Calculated properties

- gas-phase dissociation Y(OH)(OiPr)2⁻ → Y(OH)(OiPr) + OiPr⁻: ωB97M-V//ωB97X-D3(BJ) (remark: not checked against measurements) fragmentation energy at 0 K 3.47 eV